First-principles data

With rev-vdW-DF2, we obtain for an ordered monolayer of the sulfonic acid C10H5F17O3S (R-SO3H → RSO3* + H*, R = 1H,1H,2H,2H-perfluorodecyl, H* on a surface anion) on rutile TiO2, clean (110) surface (3.49 molecules per square nanometre, with 2 in the computational cell) (remark: this kind of calculation missed its lab check; sensitive to the slab's thickness) a z_max(molecules) − z_max(uncoated surface), excluding H atoms of 14.9 Å.